Computed values

Task: estimate the LC-ωPBE-D3(BJ)/SMD//B3LYP-D4 result for the aqueous cleavage of the Si-O bond of Si(OH)-O at a bridgehead of the cage Si(OSiH2O)3SiH (a cluster model of SiO2) by water (3 further explicit waters, in pure water, associative path) (remark: this method missed its lab check).
Answer: ΔG_RC relative to isolated reactants (T = 25 °C) 16.1 kJ mol⁻¹, Gibbs energy of activation Δ‡G for TS1 measured from the isolated reactants (formation of the Si-O bond, 25 °C) 52.2 kJ mol⁻¹, ΔG of the adduct intermediate with respect to the separate reactants at 25 °C 47.7 kJ mol⁻¹, Gibbs energy change from the separated reactants to transition state 2 (Si–O bond scission accompanied by 3 hydrogen transfers) at 25 °C 90.1 kJ mol⁻¹ and G(product complex) − G(separated reactants) at 25 °C 18.3 kJ mol⁻¹

Q: What does LC-ωPBE-D3(BJ)/SMD//B3LYP-D4 give for hydrolysis of the Ga–P bond in the GaP cluster model Ga(OH)2(H2O)-PH2 by H2O in aqueous solution (1 further explicit water, in pure water, hydrolysis) (remark: this method missed its lab check; includes the metal's uptake of water; the metal may hold too few waters)?
A: The ΔG_RC relative to isolated reactants (T = 25 °C) is 2.1 kJ mol⁻¹, the Gibbs energy of the first transition state relative to the separated reactants (3 H transfers, 25 °C) is 60.7 kJ/mol, the Gibbs free energy of the intermediate (bond intact, no new ligand other than water on the metal) relative to the separated reactants at 25 °C is 9.6 kJ mol⁻¹, the Gibbs energy of the second transition state relative to the separated reactants (Ga-O forms and Ga-P breaks, 25 °C) is 50.2 kJ/mol and the G(product complex) − G(separated reactants) at 25 °C is 3.9 kJ mol⁻¹.

Task: estimate the LC-ωPBE-D3(BJ)/SMD//B3LYP-D4 result for the reaction of liquid water with SiH(GeH3)2-H (a cluster model of SiGe) that breaks the Si-H bond (3 further explicit waters, in pure water, direct path with no adduct) (remark: this method missed its lab check).
Answer: ΔG_RC relative to isolated reactants (T = 25 °C) 17.6 kJ mol⁻¹, free energy barrier measured from the isolated reactants at 25 °C for forming Si–O and breaking Si–H with 4 H transfers 131.1 kJ mol⁻¹ and G(product complex) − G(separated reactants) at 25 °C -27.2 kJ mol⁻¹

Q: What does DLPNO-CCSD(T)/CBS//B3LYP-D4 plus ωB97M-V/SMD solvation give for the reaction of the OH⁻ anion with GeHF2–SiH3 (model compound for SiGe) that cleaves the Ge–Si linkage in water (3 further explicit waters, etchant at 1 mol/L, associative path) (remark: this method missed its lab check)?
A: The ΔG_RC relative to isolated reactants (T = 25 °C) is 35.1 kJ mol⁻¹, the ΔG for forming the first intermediate, an adduct, from the separate reactants at 25 °C is -42.1 kJ mol⁻¹, the Gibbs free energy of the second intermediate (bond cleaved, new group on the central atom) relative to the separated reactants at 25 °C is 82.2 kJ mol⁻¹ and the G(product complex) − G(separated reactants) at 25 °C is -72.5 kJ mol⁻¹.

Task: estimate the LC-ωPBE-D3(BJ)/SMD//B3LYP-D4 result for the cleavage of the Si–N bond by H3PO4 in water for the Si(NH2)3-N(CH3)SiH3 cluster model of SiCN (3 further explicit waters, etchant at 1 mol/L, associative path) (remark: this method missed its lab check).
Answer: ΔG_RC relative to isolated reactants (T = 25 °C) -18.5 kJ mol⁻¹, G_rel of the Si–O bond-forming, H-transfer transition state TS1 (25 °C, zero at separated reactants) 1.4 kJ mol⁻¹, ΔG for forming the first intermediate, an adduct, from the separate reactants at 25 °C -76.1 kJ mol⁻¹, ΔG(separated reactants → TS2) at 25 °C with 2 H transfers in TS2 -33.3 kJ mol⁻¹, G(INT2, adduct) − G(separated reactants) at 25 °C -46.8 kJ mol⁻¹ and G(TS3, 2 H transfers) − ΣG(isolated reactants) at 25 °C -41.8 kJ mol⁻¹

Q: What does r²SCAN-D4/SMD//B3LYP-D4 give for the aqueous cleavage of the Si-O bond of Si(OSiH3)2(NH2)-OSiH3 (a cluster model of silicon oxynitride) by acid hydrolysis with H3O⁺ (3 further explicit waters, etchant at 1 mol/L, associative path) (remark: this method missed its lab check)?
A: The ΔG_RC relative to isolated reactants (T = 25 °C) is 5.2 kJ mol⁻¹, the Gibbs energy of activation Δ‡G for TS1 measured from the isolated reactants (formation of the Si-O bond, 25 °C) is 17.9 kJ mol⁻¹, the ΔG for forming the first intermediate, an adduct, from the separate reactants at 25 °C is 2.1 kJ mol⁻¹, the Gibbs free energy of the second transition state (H transfer) relative to the separated reactants at 25 °C is 7.1 kJ mol⁻¹, the G(INT2, adduct) − G(separated reactants) at 25 °C is 2.9 kJ mol⁻¹ and the Gibbs energy of the third reaction intermediate (adduct) minus the summed Gibbs energies of the individual reactants at 25 °C is 13.6 kJ mol⁻¹.

Task: estimate the ωB97M-V/C-PCM//B3LYP-D4 result for the aqueous oxidation of the Si-H bond of Si(GeH3)(SiH3)(OH)-H (a cluster model of SiGe) by HO2⁻ (3 further explicit waters, etchant at 1 mol/L, multistep oxidation) (remark: this method missed its lab check).
Answer: ΔG_RC relative to isolated reactants (T = 25 °C) -18.1 kJ mol⁻¹, Gibbs energy of activation Δ‡G for TS1 measured from the isolated reactants (formation of the Si-O bond, 25 °C) 9.7 kJ mol⁻¹, ΔG of the adduct intermediate with respect to the separate reactants at 25 °C -16.3 kJ mol⁻¹, Gibbs free energy change from the separate reactants to transition state 2 (O–H bond formation, Si–H and O–O bond rupture, H transfer) at 25 °C 42.2 kJ mol⁻¹ and G(product complex) − G(separated reactants) at 25 °C -451.1 kJ mol⁻¹

Task: estimate the r²SCAN-D4/SMD//B3LYP-D4 result for the aqueous cleavage of the Si-O bond of Si(OH)3-OAl(OH)3⁻ (a cluster model of a silicate of Al) by HF2⁻ (3 further explicit waters, etchant at 1 mol/L, associative path) (remark: this method missed its lab check; continuum solvation is poor at so high a charge; includes the metal's uptake of water; the metal may hold too few waters; forms with a further bridge, which can be much lower, were left out).
Answer: ΔG_RC relative to isolated reactants (T = 25 °C) -13.2 kJ mol⁻¹, Gibbs energy of activation Δ‡G for TS1 measured from the isolated reactants (formation of the Si-F bond, 25 °C) 45.5 kJ mol⁻¹, ΔG for forming the first intermediate, an adduct, from the separate reactants at 25 °C 41.7 kJ mol⁻¹, ΔG(separated reactants → TS2) at 25 °C with 2 H transfers in TS2 44.0 kJ mol⁻¹, G(INT2, adduct) − G(separated reactants) at 25 °C 26.9 kJ mol⁻¹ and G(TS3, Si-O breaking) − ΣG(isolated reactants) at 25 °C 31.9 kJ mol⁻¹

Task: estimate the ωB97M-V/C-PCM//B3LYP-D4 result for the oxidation by aqueous H2O2 of the Si–Si bond in silicon modeled as a Si(OH)3–SiH3 cluster (4 further explicit waters, etchant at 1 mol/L, multistep oxidation) (remark: this method missed its lab check).
Answer: ΔG_RC relative to isolated reactants (T = 25 °C) 12.7 kJ mol⁻¹, ΔG of the adduct intermediate with respect to the separate reactants at 25 °C 76.2 kJ mol⁻¹, ΔG(isolated reactants → TS2) at 25 °C (Si-O formation, Si-Si and O-O cleavage and 2 H transfers in TS2) 98.3 kJ mol⁻¹ and G(product complex) − G(separated reactants) at 25 °C -545.2 kJ mol⁻¹

Task: estimate the PBE0-D3(BJ)/SMD//B3LYP-D4 result for the aqueous cleavage of the Si-N bond of SiH3-NHSiH3 (a cluster model of hydrogen-rich nitride or polysilazane) by acid hydrolysis with H3O⁺ (3 further explicit waters, etchant at 1 mol/L, associative path) (remark: this method missed its lab check).
Answer: ΔG_RC relative to isolated reactants (T = 25 °C) 28.1 kJ mol⁻¹, ΔG of the adduct intermediate with respect to the separate reactants at 25 °C 11.6 kJ mol⁻¹ and G(product complex) − G(separated reactants) at 25 °C -26.1 kJ mol⁻¹

Task: estimate the r²SCAN-D4/SMD//B3LYP-D4 result for the cleavage of the Zr–O bond by H2SO4 in water for the Zr(OH)3-OZr(OH)3 cluster model of ZrO2 (3 further explicit waters, etchant at 1 mol/L, its parts already together, a path on which the metal first binds the new group) (remark: this method missed its lab check; includes the metal's uptake of water; the metal may hold too few waters; forms with a further bridge, which can be much lower, were left out).
Answer: ΔG_RC relative to isolated reactants (T = 25 °C) -111.4 kJ mol⁻¹, Gibbs energy of activation Δ‡G for TS1 measured from the isolated reactants (formation of the Zr-O bond, 25 °C) -83.5 kJ mol⁻¹, Gibbs free energy of the first intermediate (bond intact, new non-water ligand on the metal) relative to the separated reactants at 25 °C -143.9 kJ mol⁻¹, G(INT2) − G(separated reactants) at 25 °C (bond intact, new non-aqua ligand on the metal) -116.6 kJ mol⁻¹, G(TS3, Zr-O breaking) − ΣG(isolated reactants) at 25 °C -98.5 kJ mol⁻¹ and G(product complex) − G(separated reactants) at 25 °C -107.1 kJ mol⁻¹

Q: What does ωB97M-V/SMD//B3LYP-D4 give for the aqueous cleavage of the Ge-H bond of GeH(GeH3)2-H (a cluster model of germanium) by OH⁻ with N(CH3)4⁺ (3 further explicit waters, etchant at 1 mol/L, its parts already together, direct path with no adduct) (remark: this method missed its lab check)?
A: The ΔG_RC relative to isolated reactants (T = 25 °C) is 20.4 kJ mol⁻¹, the relative Gibbs energy ΔG of the intermediate (bond cleaved, incoming group bound to the central atom, 25 °C, separated reactants as zero) is 108.9 kJ mol⁻¹ and the G(product complex) − G(separated reactants) at 25 °C is 12.1 kJ mol⁻¹.

Q: What does ωB97M-V/C-PCM//B3LYP-D4 give for the aqueous cleavage of the Si-N bond of Si(NHSiH3)3-NH2 (a cluster model of silicon nitride) by water (helped by acetic acid) (3 further explicit waters, etchant at 1 mol/L, associative path) (remark: this method missed its lab check)?
A: The ΔG_RC relative to isolated reactants (T = 25 °C) is 9.5 kJ mol⁻¹, the Gibbs energy of activation Δ‡G for TS1 measured from the isolated reactants (formation of the Si-O bond, 25 °C) is 49.7 kJ mol⁻¹, the ΔG for forming the first intermediate, an adduct, from the separate reactants at 25 °C is 35.2 kJ mol⁻¹, the G(INT2, adduct) − G(separated reactants) at 25 °C is 23.0 kJ mol⁻¹ and the G(product complex) − G(separated reactants) at 25 °C is -41.0 kJ mol⁻¹.

Q: What does ωB97M-V/C-PCM//B3LYP-D4 give for the aqueous cleavage of the Y-O bond of Y(OH)2(H2O)-OY(OH)2(H2O) (a cluster model of Y2O3) by HCl (3 further explicit waters, etchant at 1 mol/L, its parts already together, a path on which the metal first binds the new group) (remark: this method missed its lab check; includes the metal's uptake of water; the metal may hold too few waters; forms with a further bridge, which can be much lower, were left out)?
A: The ΔG_RC relative to isolated reactants (T = 25 °C) is -187.6 kJ mol⁻¹, the Gibbs energy of activation Δ‡G for TS1 measured from the isolated reactants (formation of the Y-Cl bond, 25 °C) is -172.7 kJ mol⁻¹, the ΔG(INT) relative to isolated reactants (bond unbroken, new metal-bound group other than H₂O, T = 25 °C) is -189.0 kJ mol⁻¹, the G(TS2) − G(separated reactants) for the Y–O bond-breaking step at 25 °C is -137.0 kJ mol⁻¹ and the G(product complex) − G(separated reactants) at 25 °C is -144.4 kJ mol⁻¹.

Q: What does LC-ωPBE-D3(BJ)/SMD//B3LYP-D4 give for Si-C bond breaking by aqueous F⁻ etchant on SiC or SiCO (both represented by the Si(CH2SiH3)2(OH)-CH2SiH3 cluster) (3 further explicit waters, etchant at 1 mol/L, associative path) (remark: this method missed its lab check)?
A: The ΔG_RC relative to isolated reactants (T = 25 °C) is 25.3 kJ mol⁻¹, the ΔG of the adduct intermediate with respect to the separate reactants at 25 °C is 76.6 kJ mol⁻¹, the Gibbs free energy of TS2 (Si–C bond cleavage with H transfer) relative to the separated reactants at 25 °C is 167.2 kJ mol⁻¹ and the G(product complex) − G(separated reactants) at 25 °C is -27.2 kJ mol⁻¹.

Q: What does ωB97M-V/C-PCM//B3LYP-D4 give for the aqueous cleavage of the Si-O bond of Si(OSiH3)2(CH3)-OSiH3 (a cluster model of a low-k organosilicate) by HF with acetic acid (3 further explicit waters, etchant at 1 mol/L, its parts already together, associative path) (remark: this method missed its lab check)?
A: The ΔG_RC relative to isolated reactants (T = 25 °C) is 37.0 kJ mol⁻¹, the ΔG‡(TS1) relative to separated reactants (Si–F formation + 2 H transfers, 25 °C) is 82.1 kJ mol⁻¹, the ΔG for forming the first intermediate, an adduct, from the separate reactants at 25 °C is 74.8 kJ mol⁻¹, the Gibbs free energy of the second transition state (H transfer) relative to the separated reactants at 25 °C is 79.2 kJ mol⁻¹, the G(INT2, adduct) − G(separated reactants) at 25 °C is 57.7 kJ mol⁻¹ and the G(product complex) − G(separated reactants) at 25 °C is 31.6 kJ mol⁻¹.

Task: estimate the ωB97M-V/C-PCM//B3LYP-D4 result for Si-O bond breaking by HF(aq) plus H3O⁺(aq) in SiO2 modeled as a Si(OH)3-OSi(OH)F2 cluster (3 further explicit waters, etchant at 1 mol/L, its parts already together, associative path) (remark: this method missed its lab check).
Answer: ΔG_RC relative to isolated reactants (T = 25 °C) 38.2 kJ mol⁻¹, ΔG‡(TS1) relative to separated reactants (Si–F formation + 2 H transfers, 25 °C) 70.0 kJ mol⁻¹, ΔG for forming the first intermediate, an adduct, from the separate reactants at 25 °C 15.8 kJ mol⁻¹, G(INT2, adduct) − G(separated reactants) at 25 °C 32.4 kJ mol⁻¹, Gibbs free energy of TS3 (Si-O bond cleavage and H transfer) relative to the separated reactants at 25 °C 32.4 kJ mol⁻¹ and G(product complex) − G(separated reactants) at 25 °C 7.0 kJ mol⁻¹

Task: estimate the ωB97M-V/C-PCM//B3LYP-D4 result for the reaction SiH2(OH)-Si(SiH3)3 + HF2⁻ (Si-Si cleavage, aqueous, Si cluster model) (3 further explicit waters, etchant at 1 mol/L, associative path) (remark: this method missed its lab check).
Answer: ΔG_RC relative to isolated reactants (T = 25 °C) 23.3 kJ mol⁻¹, ΔG‡(TS1) relative to separated reactants (Si–F formation + 2 H transfers, 25 °C) 50.6 kJ mol⁻¹, ΔG for forming the first intermediate, an adduct, from the separate reactants at 25 °C 25.6 kJ mol⁻¹, ΔG_TS2 (Si-Si breaking, T = 25 °C, relative to the free reactants) 29.5 kJ mol⁻¹, Gibbs free energy of the second intermediate (bond cleaved, new group on the central atom) relative to the separated reactants at 25 °C 11.8 kJ mol⁻¹ and ΔG(TS3, H transfer) vs. separated reactants at 25 °C 28.0 kJ mol⁻¹

Task: estimate the LC-ωPBE-D3(BJ)/SMD//B3LYP-D4 result for the aqueous oxidation of the Si-Ge bond of SiH2(GeH3)-GeH3 (a cluster model of SiGe) by H2O2 with NH3 (3 further explicit waters, etchant at 1 mol/L, its parts already together, multistep oxidation) (remark: this method missed its lab check).
Answer: ΔG_RC relative to isolated reactants (T = 25 °C) 26.3 kJ mol⁻¹, Gibbs energy of activation Δ‡G for TS1 measured from the isolated reactants (formation of the Si-O bond, 25 °C) 62.6 kJ mol⁻¹, ΔG of the adduct intermediate with respect to the separate reactants at 25 °C 60.4 kJ mol⁻¹, Gibbs energy of the second transition state relative to the separated reactants (Ge-O forms, Si-Ge breaks, O-O breaks and 2 H transfers, 25 °C) 114.0 kJ/mol and G(product complex) − G(separated reactants) at 25 °C -386.1 kJ mol⁻¹

Q: What does r²SCAN-D4/SMD//B3LYP-D4 give for the aqueous cleavage of the Si-O bond of Si(CH=CH2)(OH)2-OSiH3 (a cluster model of a low-k film or a silane's monolayer) by OH⁻ (3 further explicit waters, etchant at 1 mol/L, associative path) (remark: this method missed its lab check)?
A: The ΔG_RC relative to isolated reactants (T = 25 °C) is -16.9 kJ mol⁻¹, the Gibbs energy of activation Δ‡G for TS1 measured from the isolated reactants (formation of the Si-O bond, 25 °C) is 39.6 kJ mol⁻¹, the ΔG of the adduct intermediate with respect to the separate reactants at 25 °C is 18.7 kJ mol⁻¹, the G(TS2) − G(separated reactants) for the Si–O bond-breaking step at 25 °C is 30.2 kJ mol⁻¹ and the G(product complex) − G(separated reactants) at 25 °C is -19.4 kJ mol⁻¹.

Task: estimate the ωB97M-V/SMD//B3LYP-D4 result for hydrolysis of the In–N bond in the InN cluster model In(OH)2(H2O)-NHIn(OH)2(H2O) by H2O in aqueous solution (3 further explicit waters, in pure water, hydrolysis) (remark: this method missed its lab check; includes the metal's uptake of water; the metal may hold too few waters; forms with a further bridge, which can be much lower, were left out).
Answer: ΔG_RC relative to isolated reactants (T = 25 °C) -31.5 kJ mol⁻¹, Gibbs free energy of activation for In–N bond cleavage at 25 °C relative to the separated reactants 27.0 kJ mol⁻¹ and G(product complex) − G(separated reactants) at 25 °C -28.0 kJ mol⁻¹

Q: What does LC-ωPBE-D3(BJ)/SMD//B3LYP-D4 give for HBr attack on a Ge(OH)3-OSiH3 cluster representing oxidized SiGe with Ge–O bond rupture in aqueous medium (3 further explicit waters, etchant at 1 mol/L, its parts already together, associative path) (remark: this method missed its lab check)?
A: The ΔG_RC relative to isolated reactants (T = 25 °C) is 18.1 kJ mol⁻¹, the ΔG of the adduct intermediate with respect to the separate reactants at 25 °C is 46.8 kJ mol⁻¹, the G(TS2) − G(separated reactants) for the Ge–O bond-breaking step at 25 °C is 50.9 kJ mol⁻¹ and the G(product complex) − G(separated reactants) at 25 °C is 26.8 kJ mol⁻¹.

Q: What does r²SCAN-D4/SMD//B3LYP-D4 give for the OH⁻-induced splitting of the Si–N bond of the water-solvated silicon nitride cluster Si(NH2)2(OH)-NHSiH3 (3 further explicit waters, etchant at 1 mol/L, associative path) (remark: this method missed its lab check)?
A: The ΔG_RC relative to isolated reactants (T = 25 °C) is -7.9 kJ mol⁻¹, the Gibbs energy of activation Δ‡G for TS1 measured from the isolated reactants (formation of the Si-O bond, 25 °C) is 49.2 kJ mol⁻¹, the ΔG for forming the first intermediate, an adduct, from the separate reactants at 25 °C is 19.8 kJ mol⁻¹, the Gibbs free energy of the second transition state (H transfer) relative to the separated reactants at 25 °C is 44.3 kJ mol⁻¹, the G(INT2, adduct) − G(separated reactants) at 25 °C is 50.1 kJ mol⁻¹ and the G(product complex) − G(separated reactants) at 25 °C is -29.6 kJ mol⁻¹.

Task: estimate the r²SCAN-D4/SMD//B3LYP-D4 result for the cleavage of the Ge–H bond in the Ge(GeH3)2(SiH3)–H cluster model of SiGe by HF2⁻ in aqueous solution (3 further explicit waters, etchant at 1 mol/L, direct path with no adduct) (remark: this method missed its lab check).
Answer: ΔG_RC relative to isolated reactants (T = 25 °C) 26.1 kJ mol⁻¹, activation free energy ΔG‡ for Ge–H scission with Ge–F bond formation and H transfer at 25 °C (referenced to infinitely separated reactants) 122.6 kJ mol⁻¹ and G(product complex) − G(separated reactants) at 25 °C 28.2 kJ mol⁻¹

Task: estimate the PBE0-D3(BJ)/SMD//B3LYP-D4 result for the aqueous cleavage of the Si-O bond of Si(OSi(OH)3)(OH)2-OSi(OH)3 (a cluster model of SiO2) by water (3 further explicit waters, in pure water, associative path) (remark: this method missed its lab check).
Answer: ΔG_RC relative to isolated reactants (T = 25 °C) -13.0 kJ mol⁻¹, ΔG for forming the first intermediate, an adduct, from the separate reactants at 25 °C 72.8 kJ mol⁻¹, G(INT2, adduct) − G(separated reactants) at 25 °C 70.7 kJ mol⁻¹ and G(product complex) − G(separated reactants) at 25 °C 6.4 kJ mol⁻¹

Task: estimate the PBE0-D3(BJ)/SMD//B3LYP-D4 result for the reaction of the HF2⁻ anion with Si(OH)2F–OSi(OH)3 (model compound for SiO2) that cleaves the Si–O linkage in water (3 further explicit waters, etchant at 1 mol/L, associative path) (remark: this method missed its lab check).
Answer: ΔG_RC relative to isolated reactants (T = 25 °C) -14.9 kJ mol⁻¹, G_rel of the Si–F bond-forming, H-transfer transition state TS1 (25 °C, zero at separated reactants) 17.4 kJ mol⁻¹, ΔG for forming the first intermediate, an adduct, from the separate reactants at 25 °C -1.0 kJ mol⁻¹, G(INT2, adduct) − G(separated reactants) at 25 °C 22.3 kJ mol⁻¹, G(TS3, Si-O breaking) − ΣG(isolated reactants) at 25 °C 34.3 kJ mol⁻¹ and G(product complex) − G(separated reactants) at 25 °C -11.7 kJ mol⁻¹

Task: estimate the ωB97M-V/C-PCM//B3LYP-D4 result for the aqueous cleavage of the Si-N bond of SiH3-NHSiH3 (a cluster model of hydrogen-rich nitride or polysilazane) by OH⁻ (3 further explicit waters, etchant at 1 mol/L, associative path) (remark: this method missed its lab check).
Answer: ΔG_RC relative to isolated reactants (T = 25 °C) 33.9 kJ mol⁻¹, Gibbs energy of activation Δ‡G for TS1 measured from the isolated reactants (formation of the Si-O bond, 25 °C) 39.8 kJ mol⁻¹, ΔG of the adduct intermediate with respect to the separate reactants at 25 °C 14.9 kJ mol⁻¹, Gibbs free energy ΔG at 25 °C of the second transition state, in which the Si–N bond breaks and H is transferred, referenced to infinitely separated reactants 42.3 kJ mol⁻¹ and G(product complex) − G(separated reactants) at 25 °C -32.6 kJ mol⁻¹

Q: What does PBE0-D3(BJ)/SMD//B3LYP-D4 give for the aqueous oxidation of the Si-H bond of SiH(SiH3)2-H (a cluster model of silicon) by H2O2 with HCl (3 further explicit waters, etchant at 1 mol/L, its parts already together, one-step oxidation) (remark: this method missed its lab check)?
A: The ΔG_RC relative to isolated reactants (T = 25 °C) is 30.8 kJ mol⁻¹, the Gibbs energy of the transition state relative to the separated reactants (Si-O forms, H-O forms, Si-H breaks, O-O breaks and H transfer, 25 °C) is 118.5 kJ/mol and the G(product complex) − G(separated reactants) at 25 °C is -396.1 kJ mol⁻¹.

Q: What does DLPNO-CCSD(T)/CBS//B3LYP-D4 plus ωB97M-V/SMD solvation give for the rupture of the silicon–chlorine bond in Si(OSiH3)(OH)2-Cl (a molecular model of SiO2 with residual chlorine) by the HF2⁻ ion in aqueous medium (3 further explicit waters, etchant at 1 mol/L, associative path) (remark: this method missed its lab check)?
A: The ΔG_RC relative to isolated reactants (T = 25 °C) is 6.6 kJ mol⁻¹, the Gibbs energy of activation Δ‡G for TS1 measured from the isolated reactants (formation of the Si-F bond, 25 °C) is 31.5 kJ mol⁻¹, the ΔG of the adduct intermediate with respect to the separate reactants at 25 °C is 1.8 kJ mol⁻¹, the G(TS2) − G(separated reactants) for the Si–Cl bond-breaking step at 25 °C is 7.0 kJ mol⁻¹ and the G(product complex) − G(separated reactants) at 25 °C is -49.4 kJ mol⁻¹.

Q: What does ωB97M-V/C-PCM//B3LYP-D4 give for the aqueous cleavage of the Ga-P bond of Ga(OH)2(H2O)-PH2 (a cluster model of GaP) by HF (4 further explicit waters, etchant at 1 mol/L, a path on which the metal first binds the new group) (remark: this method missed its lab check; includes the metal's uptake of water; the metal may hold too few waters)?
A: The ΔG_RC relative to isolated reactants (T = 25 °C) is -15.4 kJ mol⁻¹, the relative Gibbs free energy of transition state 1 (H transfer, 25 °C, separated reactants = 0) is 40.9 kJ mol⁻¹, the Gibbs energy of the first intermediate relative to the separated reactants (with the bond whole and no new group other than water on the metal, 25 °C) is 21.1 kJ/mol, the free energy of the second transition state (formation of the Ga–F bond) relative to the isolated reactants at 25 °C is 35.0 kJ mol⁻¹, the G(INT2) − G(separated reactants) at 25 °C (bond intact, new non-aqua ligand on the metal) is -28.9 kJ mol⁻¹ and the G(product complex) − G(separated reactants) at 25 °C is -39.3 kJ mol⁻¹.

Q: What does LC-ωPBE-D3(BJ)/SMD//B3LYP-D4 give for the Si–O bond-breaking reaction in aqueous HF etching of As-doped oxide, modeled by the Si(OH)3-OAs(OH)2 cluster (3 further explicit waters, etchant at 1 mol/L, associative path) (remark: this method missed its lab check)?
A: The ΔG_RC relative to isolated reactants (T = 25 °C) is 18.7 kJ mol⁻¹, the Gibbs energy of activation Δ‡G for TS1 measured from the isolated reactants (formation of the Si-F bond, 25 °C) is 50.4 kJ mol⁻¹, the ΔG of the adduct intermediate with respect to the separate reactants at 25 °C is 36.7 kJ mol⁻¹, the Gibbs free energy ΔG at 25 °C of the second transition state, in which the Si–O bond breaks and H is transferred, referenced to infinitely separated reactants is 40.6 kJ mol⁻¹ and the G(product complex) − G(separated reactants) at 25 °C is 1.8 kJ mol⁻¹.

Task: estimate the r²SCAN-D4/SMD//B3LYP-D4 result for the hydrolysis of the Si-Si bond in SiH2(OH)-SiH2SiH3 (a cluster model of silicon) in aqueous solution (3 further explicit waters, in pure water, direct path with no adduct) (remark: this method missed its lab check).
Answer: ΔG_RC relative to isolated reactants (T = 25 °C) 10.9 kJ mol⁻¹, Gibbs energy change ΔG at 25 °C on going from the separate reactants to the first transition state (in which Si–O forms, Si–Si breaks and H is transferred) 89.2 kJ mol⁻¹, relative Gibbs energy ΔG of the intermediate (bond cleaved, incoming group bound to the central atom, 25 °C, separated reactants as zero) 58.1 kJ mol⁻¹, ΔG(separated reactants → TS2) at 25 °C with 2 H transfers in TS2 56.0 kJ mol⁻¹ and G(product complex) − G(separated reactants) at 25 °C -79.0 kJ mol⁻¹